Computed values

At the r²SCAN level, BaAlBO<sub>3</sub>F<sub>2</sub> in P-62c shows a calculated density of 4.47 g cm⁻³, an energy above the lowest-energy combination of other phases of -22 meV per atom and a cohesive energy of the solid of 6.21 eV atom⁻¹.

At the GGA-PBE level, GdNaF<sub>4</sub> in I4<sub>1</sub>/a shows a calculated density of 4.93 g cm⁻³, an energy above the lowest-energy combination of other phases of -38 meV per atom and a cohesive energy of the solid of 5.21 eV atom⁻¹.